DFT results

[HSE06 on r2SCAN+rVV10 geometries] wz-Zn0.67Mg0.33O with a cation-site Be concentration of 16.7%, 0 GPa, one Zn24Mg16Be8O48 quasirandom supercell, spatially uniform +P to −P switching through P6_3/mmc: computed band gap (at the transition state) = 3.66 eV
[DFT (r2SCAN)] wz-GaN with a cation-site Y concentration of 33.3%, zero stress, one Ga32Y16N48 SQS supercell, best unconstrained minimum-energy path found for switching 48 f.u. (remark: not checked against measurements): energy barrier for polarization reversal = 47.4 meV per formula unit
[r2SCAN+rVV10] densified SiO2 glass, one N2 molecule, lowest-energy site in one cell, centered 2.83 Å from the nearest atom of the pristine glass, shortest contact N–O 2.70 Å (remark: not checked against measurements; the glass is a bond-switching model): E_sol (vs. free gas, < 0 if bound) = 0.03 eV, zero-point vibrational energy (ZPVE) correction to the solution energy = 0.04 eV
[rev-vdW-DF2 on r2SCAN+rVV10 geometries] amorphous Al2O3 network, reaction Al-O + H2S → Al-SH + H-O of one molecule with one Al-O bond, for one representative 1.75 Å Al–O bond, attacked Al coordinated by 4 O, leaving O by 3 Al, at 123° and 132° to the breaking bond (remark: the same calculation in r2SCAN+rVV10 missed its lab check on reaction energies; a learned potential made the glass; other bonds change too; the search is unsure in glasses with a metal; the attacked bond doesn't fully break): net reaction energy E_rxn (reference: molecule in vacuum and empty glass matrix, negative values favorable) = 3.02 eV
[RPBE on r2SCAN+rVV10 geometries] single W atom on free-standing graphene with a three-atom vacancy (remark: the same calculation in r2SCAN+rVV10 missed its lab check): binding energy at the most stable site, relative to the free atom (positive = bound) = 8.58 eV, energy at the most stable site relative to an adatom on the pristine sheet = -8.53 eV
[DFT-LDA] charge-compensated La-doped tetragonal Hf0.5Zr0.5O2 (P42/nmc) with La on 6.25% of cation sites and vacancies on 1.56% of O sites, coherent with the (001) plane of the polar phase at -1% biaxial strain, in its own most stable orientation, one SQS supercell (Hf15Zr15La2O63) (remark: the same calculation in r2SCAN+rVV10 missed its lab check): energy above the polar Pca2_1 film = 9.1 meV per formula unit
[HSE06 + Boltzmann transport with a constant mean free path] ThCr2Si2-type SrPd2Sb2 in #139, r²SCAN geometry (remark: not checked against measurements): transverse orbital magnetoresistance Δρ/ρ at Bλ = 100 T nm (averaged over three axes) = 0.74 %, transverse orbital magnetoresistance Δρ/ρ at Bλ = 1000 T nm (averaged over three axes) = 23 %, longitudinal Lorentz-force magnetoresistance Δρ/ρ0 (three-axis mean, B × mean free path = 100 T nm) = 0.22 %, longitudinal Lorentz-force magnetoresistance Δρ/ρ0 (three-axis mean, B × mean free path = 1000 T nm) = 8.3 %
[HSE06 on r2SCAN geometries] InGaZnO4 in a low-density amorphous state at 5.53 g/cm³, O atom (bonded to 3 In and 1 Ga; 3.82 Å from the defect) at an O vacancy holding one H (charge +1; as H on metal; the missing O was bonded to 3 In and 1 Ga; nearest metals Ga at 1.9 Å, In at 2.5 Å, In at 2.5 Å, In at 2.6 Å and Ga at 3.3 Å) (remark: such values missed their lab check; a learned potential made the glass): ¹⁷O quadrupole coupling constant (C_Q) = -2.10 MHz